formula, space group, method, heat of formation [eV atom⁻¹]
Gd2PtAs2, "P63/mmc, hexagonal", DFT-r2SCAN, -1.5